- CsCl-type TiRe, r2SCAN structure: PBEsol + Boltzmann transport with a constant mean free path (remark: not checked against measurements) transverse ordinary magnetoresistance Δρ/ρ_0 (three-axis mean, B × mean free path = 100 T·nm) 0.36 %, transverse ordinary magnetoresistance Δρ/ρ_0 (three-axis mean, B × mean free path = 1000 T·nm) 12 %, orbital contribution to the longitudinal magnetoresistance at Bλ = 100 T nm, averaged over x, y and z 0.076 %, orbital contribution to the longitudinal magnetoresistance at Bλ = 1000 T nm, averaged over x, y and z 1.8 %
- β-Ni3Sb, r2SCAN structure: r²SCAN + spin-orbit coupling + Boltzmann transport with a constant mean free path (remark: not checked against measurements; the lattice has imaginary phonons at 295 K in one or more functionals) transverse ordinary magnetoresistance Δρ/ρ_0 (three-axis mean, B × mean free path = 100 T·nm) 0.39 %, transverse ordinary magnetoresistance Δρ/ρ_0 (three-axis mean, B × mean free path = 1000 T·nm) 12 %, orbital contribution to the longitudinal magnetoresistance at Bλ = 100 T nm, averaged over x, y and z 0.28 %, orbital contribution to the longitudinal magnetoresistance at Bλ = 1000 T nm, averaged over x, y and z 8.3 %
- Pd15P2 (space group R-3), r2SCAN structure: HSE06 + Boltzmann transport with a constant mean free path (remark: not checked against measurements) transverse ordinary magnetoresistance Δρ/ρ_0 (three-axis mean, B × mean free path = 100 T·nm) 4.2 %, transverse ordinary magnetoresistance Δρ/ρ_0 (three-axis mean, B × mean free path = 1000 T·nm) 86 %, orbital contribution to the longitudinal magnetoresistance at Bλ = 100 T nm, averaged over x, y and z 2.3 %, orbital contribution to the longitudinal magnetoresistance at Bλ = 1000 T nm, averaged over x, y and z 36 %
- B3 Ru2 (space group P63/mmc), r2SCAN structure: PBEsol + Boltzmann transport with a constant mean free path (remark: not checked against measurements) transverse ordinary magnetoresistance Δρ/ρ_0 (three-axis mean, B × mean free path = 100 T·nm) 0.29 %, transverse ordinary magnetoresistance Δρ/ρ_0 (three-axis mean, B × mean free path = 1000 T·nm) 14 %, orbital contribution to the longitudinal magnetoresistance at Bλ = 100 T nm, averaged over x, y and z 0.028 %, orbital contribution to the longitudinal magnetoresistance at Bλ = 1000 T nm, averaged over x, y and z 1.1 %
- Cu2 P2 Zr1 (space group P-3m1), r2SCAN structure: HSE06 + Boltzmann transport with a constant mean free path (remark: not checked against measurements) transverse ordinary magnetoresistance Δρ/ρ_0 (three-axis mean, B × mean free path = 100 T·nm) 2.6 %, transverse ordinary magnetoresistance Δρ/ρ_0 (three-axis mean, B × mean free path = 1000 T·nm) 96 %, orbital contribution to the longitudinal magnetoresistance at Bλ = 100 T nm, averaged over x, y and z 1.2 %, orbital contribution to the longitudinal magnetoresistance at Bλ = 1000 T nm, averaged over x, y and z 30 %
- rammelsbergite (NiAs2), r2SCAN structure, axes c < a < b: HSE06 + Boltzmann transport with a constant mean free path (remark: not checked against measurements) transverse ordinary magnetoresistance Δρ/ρ_0 (three-axis mean, B × mean free path = 100 T·nm) 0.93 %, transverse ordinary magnetoresistance Δρ/ρ_0 (three-axis mean, B × mean free path = 1000 T·nm) 33 %, orbital contribution to the longitudinal magnetoresistance at Bλ = 100 T nm, averaged over x, y and z 0.42 %, orbital contribution to the longitudinal magnetoresistance at Bλ = 1000 T nm, averaged over x, y and z 12 %
- Ir2 La1 Si2 (space group P4/nmm), r2SCAN structure: r²SCAN + Boltzmann transport with a constant mean free path (remark: not checked against measurements) transverse ordinary magnetoresistance Δρ/ρ_0 (three-axis mean, B × mean free path = 100 T·nm) 0.59 %, transverse ordinary magnetoresistance Δρ/ρ_0 (three-axis mean, B × mean free path = 1000 T·nm) 22 %, orbital contribution to the longitudinal magnetoresistance at Bλ = 100 T nm, averaged over x, y and z 0.18 %, orbital contribution to the longitudinal magnetoresistance at Bλ = 1000 T nm, averaged over x, y and z 3.8 %
- Mo2GaC MAX phase (space group P63/mmc), r2SCAN structure: LAK + Boltzmann transport with a constant mean free path (remark: not checked against measurements) transverse ordinary magnetoresistance Δρ/ρ_0 (three-axis mean, B × mean free path = 100 T·nm) 0.67 %, transverse ordinary magnetoresistance Δρ/ρ_0 (three-axis mean, B × mean free path = 1000 T·nm) 24 %, orbital contribution to the longitudinal magnetoresistance at Bλ = 100 T nm, averaged over x, y and z 0.21 %, orbital contribution to the longitudinal magnetoresistance at Bλ = 1000 T nm, averaged over x, y and z 5.2 %